{"compound": "TiN(111) ending in a complete oxygen layer at the would-be nitrogen sites, with every third O atom bonded to H", "system": "tetrakis(dimethylamido)hafnium adsorbed on a full inhibitor layer of trimethoxy(propyl)silane (bound by Si(nPr)(OMe)3 + H* → SiC5H13O2* + CH4O; 1.8 per nm²), slab cell with a surface area of 1.62 nm²", "method": "transition-state theory on optB88-vdW//r2SCAN+rVV10", "remark": "not checked against measurements; with estimated vibrations", "Arrhenius activation energy of molecular desorption at 250 °C [eV]": 1.11, "lg(k_des/s⁻¹), molecular desorption, T = 150 °C": 5.9, "lg(k_des/s⁻¹), molecular desorption, T = 250 °C": 8.4, "lg(k_des/s⁻¹), molecular desorption, T = 350 °C": 10.1}
{"compound": "BAs", "space_group": "F-43m", "system": "shear displacement of 1/2[1-10] across the (111) slip plane, shuffle set, p = 2×10²⁰ cm⁻³", "method": "LDA on r2SCAN geometries", "remark": "not checked against measurements", "γ_us (normal and lateral relaxation) [mJ/m²]": 2801}
{"compound": "hydrogenated amorphous silicon nitride (SiN:H) with 20% H (modelled as Si44N62H26)", "system": "reaction Si-H + HBr → Si-Br + H2 of one molecule with one Si-H bond, at one 1.48 Å bond picked as typical, with the attacked Si bonded to 2 H and 2 N, and the leaving H to 1 Si, at the transition state", "method": "r2SCAN+rVV10", "remark": "the glass is a bond-switching model; other bonds change too", "partial-Hessian imaginary frequency (remaining host atoms fixed) [cm⁻¹]": 189, "Si···H separation of the attacked centre and the leaving atom [angstrom]": 1.73, "r(Si_attacked–Br_molecule) [angstrom]": 3.11, "distance between the Br of the molecule and the transferred H [angstrom]": 1.90, "separation between the leaving and transferred hydrogen atoms [angstrom]": 0.86}
{"compound": "gas-phase reaction InI3 + H2S → InI2(SH) + HI", "method": "ωB97M(2)//PBE0-D3(BJ)", "remark": "not checked against measurements", "enthalpy of reaction at 298 K [kJ/mol]": 53.6}
{"compound": "EtCOOH adsorbed on dried amorphous SiO2, with strained, exposed Si and 1.4 free OH per nm²", "system": "molecular adsorption, coverage 0.69 nm⁻²", "method": "HSE06-D3//r2SCAN+rVV10", "remark": "the same calculation in r2SCAN+rVV10 missed its lab check; one small patch, and a learned potential made the glass; the surface is metastable, as it has a lower form; at best metastable, as a reacted form is lower in r2SCAN+rVV10", "E_ad (negative values indicate attraction to the surface) [eV]": -1.60}
{"compound": "aqueous cleavage of the Si-O bond of Si(CH=CH2)(OH)2-OSiH3 (a cluster model of a low-k film or a silane's monolayer) by water (helped by H3PO4)", "system": "3 additional explicit water molecules, 1 M etchant, associative mechanism", "method": "LC-ωPBE-D3(BJ)/SMD//B3LYP-D4", "remark": "this method missed its lab check; the change with temperature is unreliable", "log₁₀(k_TST/s⁻¹) per bond (80 °C, [etchant] = 1 M)": -1.6, "log₁₀(k_TST/s⁻¹) per bond (160 °C, [etchant] = 1 M)": -1.2}
{"compound": "amorphous In-Zn mixed oxide with a molar In-to-Zn ratio of 1:5", "system": "O atom (bonded to 1 In and 3 Zn; 3.60 Å from the defect) at an O vacancy holding one H (charge -1; as H on metal; the missing O was bonded to 1 In and 3 Zn; nearest metals Zn at 1.8 Å, Zn at 2.2 Å, In at 2.3 Å, Zn at 2.5 Å and Zn at 3.1 Å)", "method": "LAK on r2SCAN geometries", "remark": "such values missed their lab check; a learned potential made the glass; it may ionize in a larger cell; metals trap two of the electrons, and in HSE06 such forms are almost never as stable as charge +1", "¹⁷O quadrupole coupling constant (C_Q) [MHz]": -2.54}
{"compound": "Ba/F co-substituted rutile TiO2 (1 Ti-site Ba and 2 O-site F per 8 f.u.)", "system": "lowest-energy configuration found, zero stress, space group Imm2", "method": "HSE06 on r2SCAN+rVV10 geometries", "remark": "not checked against measurements; the rutile cell is partly reconstructed", "calculated electronic band gap [eV]": 4.07}
{"compound": "gas-phase reaction Sc(hmds)3 → Sc(hmds)2 + hmds", "system": "hmds: bis(trimethylsilyl)amido", "method": "ωB97M-V//PBE0-D3(BJ)", "remark": "not checked against measurements", "BDE at 298 K [kJ/mol]": 479.3, "reaction Gibbs free energy at 298 K and 1 bar [kJ/mol]": 403, "reaction Gibbs free energy at 500 K and 1 bar [kJ/mol]": 351, "reaction Gibbs free energy at 700 K and 1 bar [kJ/mol]": 300}
{"compound": "CN(ads) layer on NiSi(010) (Ni/Si-term., b < a < c)", "system": "lateral cell area: 1.16 nm²", "method": "rev-vdW-DF2", "electron work function at a surface coverage of 7.8 nm⁻² [eV]": 6.62, "q_Bader per adsorbate (average, 7.8 nm⁻²) [e]": -0.81}
{"compound": "the 180° domain wall on (110) in tetragonal BaTiO3", "system": "at -1.5% biaxial strain across the polar axis", "method": "GGA-PBEsol", "remark": "the same calculation in r2SCAN+rVV10 missed its lab check", "domain wall width 2ξ from a tanh fit [angstrom]": 3.1}
{"compound": "O-vacancy defect near the interface of an amorphous HfO2 film on amorphous InGaZnO4", "system": "1.0 Å into the amorphous InGaZnO4 from interface 1, total charge +2, reaction: H in the O vacancy + H on a nearby anion → the vacancy + H2", "method": "r²SCAN", "remark": "one path at one site in one model; only H's modes are counted; not checked against measurements", "ZPE correction to E_a,fwd with ordinary hydrogen (protium) [eV]": -0.157, "ΔE_ZPE‡ (forward, D) [eV]": -0.111, "ZPE correction to the reverse activation energy (H) [eV]": -0.045, "change in reverse barrier height due to zero-point energy, D case [eV]": -0.032, "zero-point vibrational energy (ZPVE) correction to the energy of reaction, with H [eV]": -0.113, "zero-point energy correction to the reaction energy, with deuterium [eV]": -0.080}